Computed values

Formula & Space group & System & Theory & Remark & Result \\
\hline
Ru(cymene)(chd) adsorbed on Ru(0001) precovered with 5.7 NH per nm² & - & 1.59 nm² cell, chd: 1,3-cyclohexadiene, cymene: p-cymene & optB88-vdW//rev-vdW-DF2 & the same calculation in rev-vdW-DF2 missed its lab check on clean surfaces & binding energy to the surface (negative if bound) -1.39 eV \\
Si–Si bond rupture in aqueous medium with OH⁻ as the etching species (silicon represented by the cluster SiHF$_{2}$–SiH$_{3}$) & - & 3 extra explicit H2O, [etchant] = 1 M, associative pathway & ωB97M-V/C-PCM//B3LYP-D4 & this method missed its lab check & free energy of the pre-reaction complex with respect to the isolated reactants at 25 °C 34.6 kJ mol⁻¹; ΔG for forming the first intermediate, an adduct, from the separate reactants at 25 °C -62.4 kJ mol⁻¹; relative Gibbs energy of TS2 (Si-Si cleavage, 25 °C, separated reactants = 0) -21.7 kJ mol⁻¹; free energy of intermediate 2, with the bond cleaved and a new group on the centre, relative to the isolated reactants at 25 °C -30.1 kJ mol⁻¹; free energy at 25 °C of the third activated complex (2 hydrogen transfers) with the separated reactants taken as zero -27.5 kJ mol⁻¹; G$_{rel}$ of the product complex (25 °C, reference: infinitely separated reactants) -183.4 kJ mol⁻¹ \\
Ge(100)-(2×1):H with one H bonded to each Ge of every dimer & - & band of the bend of GeH bonded to three Ge (4 modes per cell) at the reacting site before the step Ge-H* + HfCl4 → Ge-HfCl3* + HCl, 1.3 nm² supercell & r²SCAN+rVV10 & - & lower end of the band's harmonic frequency range 541 cm⁻¹; harmonic wave number of the uppermost mode in the band 562 cm⁻¹ \\
ordered Hf$_{0.5}$Zr$_{0.5}$O$_{2}$ & Pc & migration of the Cu interstitial, an ordered alloy, path: the lowest for long-range travel along one line, charge +2 & r2SCAN & not checked against measurements & migration energy barrier 1.92 eV \\
TiO$_{2}$(001) (anatase, hydroxylated, terminal OH at 4.7 nm⁻²) & - & O atom (in C4H13N2OTi; bonded to H and Ti; accepting an H bond from O) of the adsorbed product of the step O-Ti(NMe2)3* + H2O → O-Ti(NMe2)2(OH)* + HNMe2 (earlier: Ti(NMe2)4 binds at O-H and loses NMe2 as HNMe2), coverage = 0.78/nm2 & r²SCAN+rVV10 & the real surface's full reconstruction is left out; the product may have lower forms & r(O-H) 0.96 Å; r(O-Ti) 1.92 Å; length of the hydrogen bond accepted from oxygen, measured between H and the acceptor 1.52 Å; height along the surface normal, measured from the adsorbate-free slab's topmost heavy atom 1.5 Å \\
InGaZnO$_{4}$ & P2/m & F$_{\mathrm{i}}$ defect, no cation disorder, net spin moment per supercell 1 μB in charge state 0 and 0 μB in charge state -1 & r2SCAN & such values missed their lab check & ħω_eff, charge state q = 0, along the 0/-1 configuration coordinate 17 meV; Franck–Condon shift d$_{FC}$ in charge state -1, from the geometry of charge state 0 1.53 eV; Huang–Rhys S of the final charge state -1 after a vertical transition at the geometry of charge state 0 55; ħω_eff, charge state q = -1, along the 0/-1 configuration coordinate 25 meV \\
TiN(111) bearing a full monolayer of O on the next N sites, one third of them capped with H, vs. amorphous SiO$_{2}$ at 4.1 OH/nm² & - & initial uptake of HfCl4 with no inhibitor, under 10 Pa of precursor & transition-state theory on optB88-vdW//r²SCAN+rVV10 (no better than guessing on published processes) & r2SCAN+rVV10 missed its lab check on sticking probabilities; first steps on ideal surfaces, not a film's selectivity; one patch of a glass that a learned potential made; the slab has a lower form; this approach missed its lab check on selectivity; uptake on oxidised TiN may be too high & log10 of the uptake rate ratio, surface-oxidized TiN versus SiO$_{2}$, 150 °C 0.0; log10 of the uptake rate ratio, surface-oxidized TiN versus SiO$_{2}$, 250 °C 0.0; log10 of the uptake rate ratio, surface-oxidized TiN versus SiO$_{2}$, 350 °C 0.1 \\
interstitial hydrogen in amorphous indium gallium zinc oxide (In:Ga:Zn = 2:1:3) & - & simulation cell of 162 atoms, sample ID 5, Fermi level at the conduction band bottom, energies vs. ½H$_{2}$ & r2SCAN & a learned potential made the glass; not checked against measurements & formation energy of the most favorable site in the +1 charge state -1.53 eV; E$_{form}$ at the most stable site (q = -1, hydride only for q = -1) 0.67 eV \\